| Crystal | Space group | System | Functional | Remark | Result | lab value |
|---|---|---|---|---|---|---|
| CuGaSe2(110) covered by ZnSe(110) | - | - | r2SCAN+rVV10 with HSE06 band edges | - | band offset VBM(ZnSe) − VBM(CuGaSe2) -0.712 eV; band offset CBM(ZnSe) − CBM(CuGaSe2) 0.265 eV | the interface of ZnSe with CuGaSe2: valence band offset = 0.6 eV (in size, core-level XPS) |
| Au3Mo deposited on Al2O3 | - | - | DFT (r2SCAN) | a learned potential made the glass | Φ_m,vac (separated metal slab) 4.84 eV; unrelaxed W_sep 0.624 J m⁻² | - |
| monolayer SnO on TaC(100) | - | - | r2SCAN+rVV10 with HSE06 band edges | this method failed a lab check: a barrier's change between two contacts, against spectra | Schottky barrier height for electrons 1.28 eV; Schottky barrier height for holes 2.70 eV | - |
| Ca2SF2 | P-3m1 | partner: Ag(111) | DFT (r2SCAN) | - | work of adhesion at the interface with Ag(111) calculated with the r2SCAN functional 0.18 J m⁻²; r2SCAN wetting ratio with Ag(111) 0.10; r2SCAN interface energy with Ag(111) 1.25 J m⁻² | - |
| V4C3 | Cmmm | - | DFT (r2SCAN) | - | shear modulus G 168 GPa; Young modulus 414 GPa | - |
| Fm-3m SnTe(100) on P63/mmc MoTe2(0001) | - | - | r2SCAN+rVV10 with HSE06 band edges | - | band offset VBM(SnTe) − VBM(MoTe2) 0.947 eV; band offset CBM(SnTe) − CBM(MoTe2) -0.00745 eV | - |
| Ni(001) on SrO-ended SrTiO3(001) (cubic perovskite structure) | - | - | r2SCAN+rVV10 with HSE06 band edges | - | Schottky barrier height for electrons 0.786 eV | - |
| Fm-3m CaF2(111) on F-43m GaP(111)B, fit 2 | - | - | r2SCAN+rVV10 with HSE06 band edges | - | band offset VBM(CaF2) − VBM(GaP) -5.14 eV; band offset CBM(CaF2) − CBM(GaP) 2.14 eV | - |
| Au(111)/ZnTiO3(0001) interface | - | - | r2SCAN+rVV10 | - | shortest film–substrate distance 2.73 Å; interface dipole 0.161 eV | - |
| InGaN2(010) [wurtzite (10-10)] covered by GaF3(01-12) | - | - | r2SCAN+rVV10 with HSE06 band edges | - | band offset VBM(GaF3) − VBM(InGaN2) -4.24 eV; band offset CBM(GaF3) − CBM(InGaN2) 1.92 eV | - |
| Fm-3m Al(111) on Pnma K2SO4(001) | - | - | r2SCAN+rVV10 | this method failed a lab check: work of separation | work of separation 0.299 J m⁻² | - |
| CuGaSe2(101) covered by SiB3(010) | - | - | r2SCAN+rVV10 with HSE06 band edges | - | band offset VBM(SiB3) − VBM(CuGaSe2) -0.618 eV; band offset CBM(SiB3) − CBM(CuGaSe2) 0.208 eV | - |
| LuSi on Ge(110) | - | - | DFT (r2SCAN) | - | specific interface energy γ_i 0.313 J m⁻² | - |
| LaCu2(10-11)/SnSe(010) (Cmcm) | - | - | r2SCAN+rVV10 with HSE06 band edges | this method failed a lab check: a barrier's change between two metals on one substrate | Schottky barrier height for electrons -0.174 eV; Schottky barrier height for holes 0.664 eV | - |
| Nb(100)/CaSe(100) interface | - | - | r2SCAN+rVV10 | this method failed a lab check: work of separation | work of separation 1.18 J m⁻² | - |
| AlInO3/GaN insulator-semiconductor interface | - | - | DFT (r2SCAN) | a learned potential made the glass | density of the dielectric 4.92 g/cm³; ε_∞ of the gate dielectric 3.43 | - |